In experiments on Mg2Sn (Fm-3m), the formation enthalpy is -80.5 kJ/mol (CaF2 type (C1), 298 K). Calculations on antifluorite Mg$_2$Sn with PBE0 yield an energy of formation of -0.25 eV/atom.